compound & method & remark & harmonic free energy of adsorption at 10 Pa (200 °C) [eV] & harmonic free energy of adsorption at 10 Pa (300 °C) [eV] & harmonic free energy of adsorption at 10 Pa (400 °C) [eV] \\
\hline
Mo(110) with adsorbed SiHBr$_{3}$ & optB88-vdW//rev-vdW-DF2 & the same calculation in rev-vdW-DF2 missed its lab check on binding energies; some starts fell apart, so it may be short-lived & 0.20 & 0.45 & 0.70 \\